Simulation summary

Q: What does r2SCAN give for a dilute Pt dopant in orthorhombic RuB2?
A: The ΔH_sol(Pt on Ru site) is 1.06 eV, the heat of solution of platinum on the ruthenium sublattice at the solubility limit is 1.49 eV, the volume change per Pt atom substituting for Ru is 2.7 Å³ and the solute–vacancy binding energy of Pt substituting for Ru is 0.91 eV.